First-principles data

With r²SCAN, we obtain for a (0001) slab of NiSnO3 [#148] (9.2 Å thick) a largest on-site spin moment of 1.666 μ_B. Calculations on KIrF6 [#166] with mBEEF yield a largest on-site spin moment of 1.311 μ_B. With mTASK, we obtain for H_i⁰ in Na2TiGeO5 [#129] (supercell of 36 atoms) (remark: doubtful: differences from other cells or methods may come from unequal k-meshes, smearings or other settings) a largest on-site spin moment of 0.978 μ_B. With DFT-LDA, we obtain for Re substituting for Sr in infinite-layer SrCuO2 [P4/mmm] (1 in 8) (remark: doubtful: differences from other cells or methods may come from unequal k-meshes, smearings or other settings) a largest on-site spin moment of 1.334 μ_B. Calculations on Cs2RuCl2Br4 [#139] with r2SCAN+rVV10 yield a largest on-site spin moment of 1.476 μ_B. Calculations on Se substituting for I (site 1 of 2) in S4O15I2 [P1] (25% Se) with TASK (remark: doubtful: differences from other cells or methods may come from unequal k-meshes, smearings or other settings) yield a largest on-site spin moment of 0.570 μ_B. Calculations on As_Cu in rhombohedral ScCuO2 (substitution level 1/7) with GGA-PBEsol (remark: doubtful: differences from other cells or methods may come from unequal k-meshes, smearings or other settings) yield a largest on-site spin moment of 0.282 μ_B. With r²SCAN, we obtain for the (100) surface of Cs2MnF2Cl4 [I4/mmm] (3.4 Å film) a largest on-site spin moment of 2.675 μ_B. With HSE, we obtain for a sheet of MnRhCl6 [C2] (2 layers) a largest on-site spin moment of 3.754 μ_B. With PBEsol+D3, we obtain for CuSiF6 [#2] a largest on-site spin moment of 0.737 μ_B. With DD-RSH-CAM, we obtain for YMn3Ga4O12 [#204] (remark: not the ground state) a largest on-site spin moment of 3.644 μ_B. With r2SCAN+rVV10, we obtain for a (010) slab of double perovskite Sc2MnNiO6 (10.7 Å thick) (remark: not the ground state) a largest on-site spin moment of 2.655 μ_B.